Simulation summary

Calculations on VNb2CN2 in I4mm, No. 107 with MACE-MPA-0 (machine-learned potential) yield a wavenumber of the lowest-lying optical phonon at the Brillouin zone centre (negative if imaginary) of 77.02 cm^-1. With MACE-MPA-0 (machine-learned potential), we obtain for Fe6TeSe5 in R32, No. 155 (remark: doubtful: it relaxed to a cell whose proportions differ from the given one's by over 8%) a wavenumber of the lowest-lying optical phonon at the Brillouin zone centre (negative if imaginary) of 67.34 cm^-1. Calculations on Si-III (+3% biaxial strain in the (001) plane, other dimensions held) with SCC-DFTB (tight binding) yield a wavenumber of the lowest-lying optical phonon at the Brillouin zone centre (negative if imaginary) of 175.5 cm^-1. Calculations on Li2PbAl in P4/mmm with PET-OMAD-S (machine-learned potential) yield a wavenumber of the lowest-lying optical phonon at the Brillouin zone centre (negative if imaginary) of -66.46 cm^-1. With SevenNet-l3i5+D3(BJ) (machine-learned potential), we obtain for SbY3O6 in R3, No. 146 a wavenumber of the lowest-lying optical phonon at the Brillouin zone centre (negative if imaginary) of 95.84 cm^-1. With r²SCAN+rVV10, we obtain for Pb2ZrTiO6 in P4mm, No. 99 (+2.4% biaxial strain in the (001) plane, other dimensions held) a wavenumber of the lowest-lying optical phonon at the Brillouin zone centre (negative if imaginary) of -136.7 cm^-1. Calculations on tetragonal BaTiO3 with DFT-PBEsol yield a wavenumber of the lowest-lying optical phonon at the Brillouin zone centre (negative if imaginary) of -115.5 cm^-1. Calculations on a sheet of In2TeSe with PET-MAD-S 1.6 (machine-learned potential) yield a wavenumber of the lowest-lying optical phonon at the Brillouin zone centre (negative if imaginary) of 32.73 cm^-1. Calculations on TaNb2VO10 in Pm, No. 6 with PET-OMat-S (machine-learned potential) (remark: doubtful: it relaxed to a cell whose proportions differ from the given one's by over 8%) yield a wavenumber of the lowest-lying optical phonon at the Brillouin zone centre (negative if imaginary) of -197.6 cm^-1. Calculations on Zn2Ga2C3 in R3m, No. 160 with PET-OMat-S (machine-learned potential) yield a wavenumber of the lowest-lying optical phonon at the Brillouin zone centre (negative if imaginary) of 78.64 cm^-1. Calculations on ordered Sn0.2Si0.8C in R3m, No. 160 with PET-OMAD-S (machine-learned potential) yield a wavenumber of the lowest-lying optical phonon at the Brillouin zone centre (negative if imaginary) of 96.84 cm^-1. Calculations on fluorite-type LuH2 in Fm-3m, No. 225 (+1% biaxial strain in the (111) plane, other dimensions held) with DFT-PBE yield a wavenumber of the lowest-lying optical phonon at the Brillouin zone centre (negative if imaginary) of 921.1 cm^-1. With MACE-MPA-0 (machine-learned potential), we obtain for Co4AlGe3 in R3, No. 146 a wavenumber of the lowest-lying optical phonon at the Brillouin zone centre (negative if imaginary) of 131.7 cm^-1. Calculations on Cu2H2OS in Pm, No. 6 (-0.8% biaxial strain in the (001) plane) with MACE-MPA-0 (machine-learned potential) yield a wavenumber of the lowest-lying optical phonon at the Brillouin zone centre (negative if imaginary) of 84.79 cm^-1. With PET-OMAD-S (machine-learned potential), we obtain for SnGeSi4N8 in Pm, No. 6 a wavenumber of the lowest-lying optical phonon at the Brillouin zone centre (negative if imaginary) of 103.1 cm^-1. With GFN1-xTB (tight binding), we obtain for Al5NP4 in Imm2 a wavenumber of the lowest-lying optical phonon at the Brillouin zone centre (negative if imaginary) of 93.49 cm^-1. With PET-OMat-S+D3(BJ) (machine-learned potential), we obtain for ordered CdSe0.5Te0.5 in R3m, No. 160 (-1.2% biaxial strain in the (0001) plane) a wavenumber of the lowest-lying optical phonon at the Brillouin zone centre (negative if imaginary) of 24.84 cm^-1. With MACE-MPA-0 (machine-learned potential), we obtain for HgPb2TeO6 in Fm-3m a wavenumber of the lowest-lying optical phonon at the Brillouin zone centre (negative if imaginary) of -211.1 cm^-1. With DFT-PBEsol, we obtain for ordered Cd0.75Hg0.25Se in P3m1, No. 156 a wavenumber of the lowest-lying optical phonon at the Brillouin zone centre (negative if imaginary) of 21.35 cm^-1. Calculations on NaBiO3 in R3c, No. 161 (started as R3c) with DFT-PBEsol yield a wavenumber of the lowest-lying optical phonon at the Brillouin zone centre (negative if imaginary) of 147.1 cm^-1. Calculations on B2NP in R3m, No. 160 (+1.6% uniaxial strain along [0001]) with GFN1-xTB (tight binding) yield a wavenumber of the lowest-lying optical phonon at the Brillouin zone centre (negative if imaginary) of 284.2 cm^-1. Calculations on HfZn2 in Fd-3m, No. 227 (on the lattice of HfW2) with SevenNet-l3i5 (machine-learned potential) yield a wavenumber of the lowest-lying optical phonon at the Brillouin zone centre (negative if imaginary) of 56.58 cm^-1. Calculations on RhIrAl2 in P4/mmm, No. 123 with MACE-MPA-0 (machine-learned potential) yield a wavenumber of the lowest-lying optical phonon at the Brillouin zone centre (negative if imaginary) of 107.5 cm^-1. With PBE+D3(BJ), we obtain for SnPtS4 in P3m1, No. 156 a wavenumber of the lowest-lying optical phonon at the Brillouin zone centre (negative if imaginary) of 29.28 cm^-1, a mean clamped-ion dielectric constant of 10.89 and a zero-frequency electronic refractive index (directional average) of 3.299.